Simulation summary

Crystal; Symmetry; Theory; Refractive index difference ne − no
cubic Li3VTe4; No. 215; DFT-PBEsol; 0.000
half-Heusler TiNiGe; No. 216; HLE16; 0.000